Simulation summary

formula; symmetry; system; method; remark; result
(001) CeRuSn surface; C2/m; 19.2 Å film; HSE12s; -; density of states N(E) averaged over approximately EF ± 0.2 eV 0.392 states/eV per atom
(001) ScBiO₃ surface; P2₁/c; 11.3 Å film; HSEsol+SOC; -; calculated Eg (direct) 3.921 eV
GaSe (gallium monoselenide); -; v_Ga (q = 0) in a sheet, 36-atom cell; PBEsol; -; work function Φ 5.7 eV
NbW2S5Te; -; sheet; TASK; -; density of states N(E) averaged over approximately EF ± 0.4 eV 0.328 states/eV per atom
(010) Ti₅NbIr₆ surface; Immm; 10.5 Å film; r2SCAN+SOC; -; calculated energy band gap 0.0 eV
(010) CuFe₂S₃ surface; Pnma; 4.8 Å film; HISS; doubtful: it includes the strain energy of another functional's geometry; surface energy 0.8 J m-2
BaSrAu4; P6/mmm; neutral Sr-on-Ba antisite, 24-atom cell, from the pure elements; rMS-RPBEl; doubtful: it includes the strain energy of another functional's geometry; ΔEf 0.1 eV
In4P3As; Pmm2; neutral In vacancy (next to 1 As and 3 P), 32-atom cell; HSE06; -; "calculated maximum bandgap in the neighbourhood of the Fermi energy 0.938 eV; calculated HOMO-LUMO gap 0.000 eV"
(101̄1) Cr₂Rh₂C surface; R3̄m; 7.0 Å film; PBEsol+DMFT; -; "largest long-lived d-shell local moment in the paramagnetic state 1.067 μ_B; maximum instantaneous local moment of a d shell 2.258 μ_B; effective mass enhancement 1.574"
half-Heusler TiIrAs; -; Sb_As, 1 in 16; evGW0@r2SCAN; -; "calculated maximum bandgap in the neighbourhood of the Fermi energy 0.936 eV; calculated HOMO-LUMO gap 0.936 eV"
La₂HFCl₄; C2/m; -; r2SCAN+D3(BJ); -; atomic volume 23 Å3/atom
V₂WRh; P4/mmm; -; PBEsol; -; density of states N(E) averaged over approximately EF ± 0.4 eV 1.056 states/eV per atom
rutile-type ruthenia; -; Sr_Ru, 1 in 8; r2SCAN; -; density of states N(E) averaged over approximately EF ± 0.4 eV 0.560 states/eV per atom
Mn₂FePtNi₄Pd₄; P1; -; PET-OMat-S (machine-learned potential); -; bulk modulus K 157 GPa
(101̄0) Sc₄IrCu₂Zn surface; R3̄m; 4.0 Å film; r2SCAN; -; "nearest-neighbor distance averaged over all atoms 2.585 angstrom; film thickness t from the outermost nuclear positions 3.289 angstrom; minimum distance between any two atoms 2.477 angstrom"
ordered In₀.₆₂₅Ga₀.₃₇₅Te₀.₁₂₅Se₀.₈₇₅; Pm; -; HSE06+D3(BJ); -; ΔEf -0.6 eV/atom
V₄C₃; Cmmm; Va_V (q = 0) (5-fold site), 28-atom cell; v2-sregTM; -; density of states N(E) averaged over approximately EF ± 0.4 eV 0.547 states/eV per atom
(110) Sr₂AuSb surface; Fm3̄m; 8.2 Å film; HISS+SOC; -; CBM depth below vacuum 3.0 eV
BaZn₃Al₄; P4/mmm; Sn_Al, 1 in 16; SevenNet-0 (machine-learned potential); -; substitution energy -0.1 eV
Y6ScGaN8; R-3m; neutral H interstitial, 48-atom cell, from the pure elements; r2SCAN+rVV10; -; ΔEf 0.4 eV
LaCu₃Ga₄; P4/mmm; Ga_Cu (q = 0) (8-fold site), 32-atom cell; r2SCAN; -; density of states N(E) averaged over approximately EF ± 0.4 eV 0.424 states/eV per atom
Au₃TaSe₄; P4̄3m; -; rSCAN; doubtful: it includes the strain energy of another functional's geometry; ΔEf -0.4 eV/atom
Bi₈S₉O₃; P1; -; r2SCAN; doubtful: it includes the strain energy of another functional's geometry; ΔEf -0.5 eV/atom
Nb4N5; I4/m; (100) surface, 13.7 Å film; HSE06; doubtful: the cell may not be fully relaxed; work function Φ 3.0 eV
GaAl₂PSb₂; Cm; -; PET-OMAD-S+D3(BJ) (machine-learned potential); -; bulk modulus K 64 GPa
VSe₂H; -; isolated sheet; HISS; -; "calculated maximum bandgap in the neighbourhood of the Fermi energy 2.608 eV; calculated HOMO-LUMO gap 2.608 eV"
LuTeH; P-6m2; (11-20) surface, 7.7 Å film; SCAN+rVV10; -; CBM depth below vacuum 3.5 eV
RuAl₂; I4/mmm; Co_Al, 1 in 32; PBEsol; doubtful: the moment doesn't fit the electron count, so bands are partly filled on this k-mesh; calculated HOMO-LUMO gap 0.000 eV
CeCoGe₃; I4mm; -; LDA; -; density of states N(E) averaged over approximately EF ± 0.2 eV 1.567 states/eV per atom
Ba₄Rh₂Ag; I4̄2d; Cu_Ag, 1 in 4; r2SCAN; -; substitution energy 0.6 eV
La₅SiTe₄; I4/m; Ba_La (next to 2 Si and 4 Te), 1 in 20; HSE06; doubtful: it includes the strain energy of another functional's geometry; substitution energy 0.4 eV
(100) Zr₂Co₂Sn surface; P4/mbm; 3.5 Å film; PBEsol; -; surface energy 1.9 J m-2